{"formula": "La2Ge", "sg": "I4/mmm", "xc": "DFT (r2SCAN)", "net magnetic moment [μB per atom]": 0.15}